First-principles data

perovskite phase of SrTiO₃, (111) film clamped to the lattice of SrNbO3, space group Cc by DFT-LDA (remark: not checked against measurements) → strain energy relative to the stress-free cell 119.7 meV per formula unit, mean in-plane stress (positive if tensile) 10.0 GPa, imposed biaxial strain (positive if tensile) 3.19 %
perovskite LaAlO3, (110) film at 0% biaxial strain, space group C2/c by DFT (PBEsol) (remark: not checked against measurements; its symmetry isn't settled) → strain energy relative to the stress-free cell 0.2 meV per formula unit, mean in-plane stress (positive if tensile) -0.4 GPa
8-formula-unit anatase TiO₂ supercell with 1 Hf substituted for Ti, (101) film at +2% biaxial strain, space group P1 by DFT (PBEsol) (remark: not checked against measurements) → strain energy relative to the stress-free cell 23.1 meV per formula unit, mean in-plane stress (positive if tensile) 5.1 GPa
rutile TiO2 with 2 Al for Ti and 1 O vacancy in 8 formula units, lowest arrangement found, (100) film clamped to the lattice of RuO2, space group Cm by DFT-LDA (remark: not checked against measurements; functionals give different space groups) → strain energy relative to the stress-free cell 70.3 meV per formula unit, mean in-plane stress (positive if tensile) 7.0 GPa, strain imposed on the film's plane through the basal lattice constant (positive if tensile) -1.63 %, strain imposed on the film's plane through lattice constant c (positive if tensile) 5.13 %